DFT results

crystal & functional & density [g/cm³] & number density [atoms/nm³] \\
\hline
amorphous Ga0.06Si0.06Sb0.25Se0.63 & a learned potential & 4.730 & 33.098 \\